Computed values

| Compound | Symmetry | Method | Mean atomic volume [Å³/atom] |
|---|---|---|---|
| Ir3Te4 | R-3m | r2SCAN+rVV10 | 23.3 |